First-principles data

Crystal & Space group & Case & Theory & Remark & Quadrupole coupling eQVzz/h of ¹¹⁵In [MHz] & Net spin on the atom (in its Voronoi cell) [electrons] \\
\hline
monoclinic InGaZnO4 & P2/m & Ga-site vacancy, Ga and Zn ordered in rows, charge 0, spin 1/2, about C1 symmetry, nucleus: In with 6 O at 2.12 to 2.34 Å, 2.34 Å from the atom with the most spin & DD-PBE0 on HSE06 geometries & the state is in doubt & 215 & 0.008 \\
cubic In2O3 & - & O self-interstitial, charge +1, spin 1/2, about C1 symmetry, nucleus: In with 5 O at 2.07 to 2.20 Å, 2.92 Å from the atom with the most spin & r2SCAN on HSE06 geometries & - & -129 & 0.001 \\